Calculated properties

We ran finite-field PBEsol on those unreacted Si-H bonds that were held in place (9 per cell) around the step Si2H6(g) → Si2H5* + H* (at two bonded surface atoms (bare Ge and bare Ge)) on otherwise H-terminated Si(110) (1.3 nm² supercell) (remark: not checked against measurements; the product may have lower forms; each bond is taken as a local mode) and found that its total infrared stretching intensity after the reaction step, polarised perpendicular to the surface is 53 km/mol.

When Cr in solid solution in HfB<sub>2</sub> (hafnium diboride) (#191) (Δμ<sub>i</sub> ≤ 0 and vacancy E<sub>f</sub> ≥ 0 as the only bounds on the rich limits, no limits from other compounds) is calculated with PBEsol on r²SCAN geometries (remark: not checked against measurements; may not be converged with the cell's size; this route is in doubt), the Q<sub>int</sub> (equilibrium, Hf-rich, from the most stable site) is 8.03 eV and the Q<sub>int</sub> (equilibrium, B-rich, from the most stable site) is 11.27 eV.

We ran r²SCAN on a vanadium-on-Mo substitution in Mo<sub>3</sub>Si (trimolybdenum silicide) (#223) (remark: not checked against measurements) and found that its defect formation energy of dissolved V, chemical potentials fixed by bulk V and bulk Mo is -0.58 eV.

We ran r²SCAN on r²SCAN+rVV10 geometries on a surface Hf atom (bonded to 6 O, and to O of the adsorbate; 1.1 Å below the adsorbate-free surface's top heavy atom; one of 2 alike) beside intact adsorbed CO2 on hydroxylated m-HfO<sub>2</sub>(001) at a bridging OH coverage of 7.6 nm⁻² (surface coverage 0.95 nm⁻²) (remark: a bond of the surface opens) and found that its ground-state partial charge on Hf from Bader analysis is 2.66 e, its Bader charge on core-ionised Hf, counting the hole's positive charge is 2.80 e and its spread of initial-state Hf 4f7/2 binding-energy shifts over like sites (maximum minus minimum) is 0.25 eV.

We ran r²SCAN+rVV10//rev-vdW-DF2 on Nb(CH<sub>3</sub>) adsorbed on the Si-terminated NbSi<sub>2</sub>(10-12) surface precovered with 9.8 Si atoms/nm² (1.53 nm² surface supercell) (remark: the same calculation in rev-vdW-DF2 missed its lab check on clean surfaces) and found that its formation energy E<sub>f</sub> with respect to solid niobium and gaseous CH<sub>4</sub> and H<sub>2</sub> is -0.66 eV and its change in adsorption energy relative to the clean surface (positive = weaker binding) is -0.79 eV.

When a defect pair of a Ge-on-Al substitution and a B-on-Al substitution in wurtzite aluminum nitride (#186) (charge 0, spin 1/2, about C1 symmetry, nucleus: Al with 4 N at 1.88 to 1.89 Å, 3.18 Å from the atom with the most spin) is calculated with HSE (remark: this charge is never the stable one; the isotropic part lacks core polarization), the principal ²⁷Al hyperfine coupling of smallest magnitude is 15.0 MHz, the ²⁷Al principal hyperfine constant A<sub>ii</sub> (middle in magnitude) is 15.1 MHz and the ²⁷Al principal hyperfine constant A<sub>ii</sub> (largest in magnitude) is 19.1 MHz.

When the gas-phase ligand exchange Cu(iPr-amd) + SiH2I2 → CuI + SiH2IN(C(CH3)(NCH(CH3)2))(CH(CH3)2) (iPr-amd: N,N'-diisopropylacetamidinate) is calculated with r²SCAN-D4//ωB97X-D3(BJ) (remark: not checked against measurements), the ΔH<sub>rxn</sub> at 298 K is -93.7 kJ/mol.

We ran DD-PBE0 on HSE06 geometries on a defect pair of a C-on-O substitution and a C-on-O substitution in baddeleyite (zirconia) (charge +1, spin 1/2, on the O site with 3 Zr at a mean 2.09 Å and the O site with 3 Zr at a mean 2.09 Å, about C1 symmetry, nucleus: Zr with 5 O at 2.09 to 2.20 Å and 2 C at 2.24 to 2.33 Å, 2.33 Å from the atom with the most spin) (remark: not checked against measurements) and found that its quadrupolar coupling constant of ⁹¹Zr is 32.7 MHz.